Computed values

[DFT-r2SCAN] a-Ni44Zr56 (remark: a learned potential made the glass): density ρ = 7.365 g/cm^3, average number of nearest neighbors per atom = 12.2, mean nearest-neighbour bond distance = 2.912 angstrom, formation energy = -0.269 eV per atom
[r2SCAN+rVV10] melt-quenched amorphous Si0.76Ba0.17B0.07O1.795 (remark: a learned potential made the glass): density ρ = 2.866 g/cm^3, Young modulus = 53.8 GPa, avg. CN of cations = 4.42, mean nearest-neighbour bond distance = 1.920 angstrom, formation energy = -3.02 eV per atom
[r2SCAN with HSE06's shift] amorphous As22Sb12Te34Se32 (remark: a learned potential made the glass): n(1550 nm) = 3.555
[r2SCAN+rVV10] melt-quenched amorphous Ge7Si21Te72 (remark: a learned potential made the glass): density ρ = 4.750 g/cm^3, Young modulus = 17.5 GPa, average number of nearest neighbors per atom = 2.61, mean nearest-neighbour bond distance = 2.598 angstrom, formation energy = 0.0355 eV per atom
[r2SCAN+rVV10] melt-quenched amorphous Si0.84Ti0.16O2 (remark: a learned potential made the glass): density ρ = 2.377 g/cm^3, Young modulus = 61.9 GPa, avg. CN of cations = 4.04, mean nearest-neighbour bond distance = 1.652 angstrom, formation energy = -3.01 eV per atom
[a learned potential] amorphous Ge19Se54.3Te26.7: density ρ = 4.489 g/cm^3, atomic number density = 29.79 atoms/nm³, average number of nearest neighbors per atom = 2.404
[r2SCAN with HSE06's shift] amorphous Hf59Zr41 oxide (remark: a learned potential made the glass): theoretical optical band gap (Tauc) = 5.22 eV, n(633 nm) = 2.133
[r2SCAN+rVV10] melt-quenched amorphous Si0.76Ti0.24O2 (remark: a learned potential made the glass): density ρ = 2.437 g/cm^3, Young modulus = 61.8 GPa, avg. CN of cations = 4.12, mean nearest-neighbour bond distance = 1.675 angstrom, formation energy = -3.02 eV per atom
[DFT-r2SCAN] melt-quenched amorphous AlBSiOxNy (Al:B:Si = 62:20:18, O:N = 50:50) (remark: a learned potential made the glass): static dielectric constant = 8.14
[r2SCAN with HSE06's shift] melt-quenched amorphous Al0.72B0.17Si0.11O1.555 (remark: a learned potential made the glass): theoretical optical band gap (Tauc) = 5.96 eV, n(633 nm) = 1.622
[r2SCAN+rVV10] melt-quenched amorphous ZrAlOxNy (Zr:Al = 90:10, O:N = 75:25) (remark: a learned potential made the glass): density ρ = 5.392 g/cm^3, Young modulus = 151 GPa, avg. CN of cations = 6.05, mean nearest-neighbour bond distance = 2.128 angstrom, formation energy = -3.08 eV per atom
[DFT-r2SCAN] a-Co12Cu21Ni54Ta13 (remark: a learned potential made the glass): density ρ = 10.63 g/cm^3, average number of nearest neighbors per atom = 12.3, mean nearest-neighbour bond distance = 2.548 angstrom, formation energy = 0.0213 eV per atom
[r2SCAN with HSE06's shift] melt-quenched amorphous La0.6Ta0.21Ti0.19O1.805 (remark: a learned potential made the glass): theoretical optical band gap (Tauc) = 4.77 eV, n(633 nm) = 2.110
[DFT-r2SCAN] melt-quenched amorphous As16Ge35Te49 (remark: a learned potential made the glass): static dielectric constant = 25.4
[r2SCAN with HSE06's shift] melt-quenched amorphous As5S25Sb25Te45 (remark: a learned potential made the glass; this method failed a lab check: Tauc gap, between like materials): theoretical optical band gap (Tauc) = 0.785 eV
[DFT-r2SCAN] amorphous Ta52Sc26Hf17Si5 oxide (remark: a learned potential made the glass): static dielectric constant = 19.3
[r2SCAN+rVV10] amorphous Ge34As30Te36 (remark: a learned potential made the glass): density ρ = 5.248 g/cm^3, Young modulus = 28.7 GPa, average number of nearest neighbors per atom = 2.99, mean nearest-neighbour bond distance = 2.593 angstrom, formation energy = 0.0849 eV per atom
[r2SCAN with HSE06's shift] amorphous Hf52Y34Al14 oxide (remark: a learned potential made the glass): theoretical optical band gap (Tauc) = 5.54 eV, n(633 nm) = 2.024
[r2SCAN+rVV10] melt-quenched amorphous As47S28Se25 (remark: a learned potential made the glass): density ρ = 3.864 g/cm^3, Young modulus = 15.9 GPa, average number of nearest neighbors per atom = 2.47, mean nearest-neighbour bond distance = 2.370 angstrom, formation energy = -0.0382 eV per atom
[DFT-r2SCAN] melt-quenched amorphous Nb0.41La0.26Al0.2Bi0.13O1.91 (remark: a learned potential made the glass): static dielectric constant = 22.1
[r2SCAN with HSE06's shift] melt-quenched amorphous Al0.5Ta0.36Si0.14O1.93 (remark: a learned potential made the glass): theoretical optical band gap (Tauc) = 4.99 eV, n(633 nm) = 1.809
[r2SCAN+rVV10] melt-quenched amorphous Ta0.5Ti0.5O2.25 (remark: a learned potential made the glass): density ρ = 6.184 g/cm^3, Young modulus = 103 GPa, avg. CN of cations = 5.67, mean nearest-neighbour bond distance = 1.950 angstrom, formation energy = -3.14 eV per atom
[r2SCAN+rVV10] melt-quenched amorphous Sn0.8In0.13Ga0.07O1.9 (remark: a learned potential made the glass): density ρ = 6.539 g/cm^3, Young modulus = 119 GPa, avg. CN of cations = 5.79, mean nearest-neighbour bond distance = 2.072 angstrom, formation energy = -1.75 eV per atom
[r2SCAN+rVV10] melt-quenched amorphous BAlOxNy (B:Al = 63:37, O:N = 76:24) (remark: a learned potential made the glass): density ρ = 2.457 g/cm^3, Young modulus = 100 GPa, avg. CN of cations = 3.58, mean nearest-neighbour bond distance = 1.605 angstrom, formation energy = -2.31 eV per atom